Computed values

DFT (r2SCAN) run on Y2CuNi3Ge4 [P-4m2], neutral Ge vacancy (site 1 of 3), 30-atom cell, from the pure elements finished: formation energy E_f = 1.68 eV
DFT (PBEsol) run on Ti3V, (110) film, about 11 Å thick, with Ta for the outermost Ti finished: vacuum work function = 3.85 eV
SOGGA run on GaRu2Sc4Zn [R-3m] (remark: doubtful: it includes the strain energy of another functional's geometry) finished: enthalpy of formation = -0.50 eV per atom
DFT (r2SCAN) run on NbVO5 [Pnma], Al substituting for V, 1 in 4 (remark: doubtful) finished: net spin magnetisation per cell = 2 μB
SevenNet-l3i5 (machine-learned potential) run on Cr3Mn4 [I4/mmm] finished: B_0 = 373 GPa
hybrid DFT (HSE06) run on (010)-oriented Pb3SSe2 surface [C2/c], slab thickness = 19.2 Å finished: valence band maximum below the vacuum level = 4.64 eV
DFT (r2SCAN) run on Mg14NiSn [P-6m2], neutral missing magnesium atom (v_{Mg}) (next to 10 Mg and 2 Ni), supercell size: 32 atoms finished: DOS near E_F (about ±0.4 eV) = 0.350 states/eV per atom
DFT (r2SCAN) run on (101)-oriented GaPt5Zn4 surface [P4/mmm], slab thickness = 8.4 Å finished: DOS near E_F (about ±0.2 eV) = 0.268 states/eV per atom
DFT (r2SCAN) run on (010)-oriented Ba3Ga2Ge2 surface [Immm], slab thickness = 12.4 Å finished: DOS near E_F (about ±0.2 eV) = 0.528 states/eV per atom
DFT (r2SCAN) run on Ba2SrCd6N6 [P-31m] finished: volume = 17.6 Å³/atom
MS1 run on PtSnTa6 [Pm-3] finished: DOS near E_F (about ±0.4 eV) = 1.071 states/eV per atom
SCAN run on LiPo2Y [R-3m], neutral missing lithium atom (v_{Li}), supercell size: 28 atoms finished: computed widest DOS gap near the Fermi level E_F = 0.992 eV, computed energy gap between occupied and unoccupied states = 0.000 eV